Computed values

CuCoMn3O6 in R-3c | PBE+U | E_form: -1.4 eV/atom
tetragonal FePd3Ni3Al in P-4m2 | DFT (PBEsol) | E_form: -0.3 eV/atom
orthorhombic Sr2ScNbO6 in Amm2 | revPBE (remark: doubtful: it includes the strain energy of another functional's geometry) | E_form: -2.9 eV/atom
tetragonal SrPbTi2O6 in P4/mmm | WC (remark: doubtful: it includes the strain energy of another functional's geometry) | E_form: -2.8 eV/atom
orthorhombic NiTaC2 in Pnma | DFT (PBE) | E_form: 0.3 eV/atom
Pt11Ni2In9 in C2/m | DFT (PBE) | E_form: -0.4 eV/atom
In3N2P in P3m1 | PET-OMat-S (machine-learned potential) | E_form: 0.1 eV/atom
monoclinic PdNiTe4 in P2/m | MS2 (remark: doubtful: it includes the strain energy of another functional's geometry) | E_form: -0.3 eV/atom